First-principles data

| Formula | Case | Method | Remark | EA (bulk band edge, positive polar face) [eV] | Electron affinity from the bulk CBM at the negative polar surface [eV] |
|---|---|---|---|---|---|
| a free-standing (011) film of 4 cation layers cut from polar orthorhombic (Pca21) ZrO2 | polar axis c, with 3 H2O taken up on each face and 1 × (H⁺ taken off on the positive face and H⁺ added on the negative face) per 38 Å² cell | HSE06 on r2SCAN+rVV10 geometries | not checked against measurements; some molecules are loosely bound and turn easily; sensitive to the arrangement of H; the k-mesh can miss a band edge | 2.08 | 1.98 |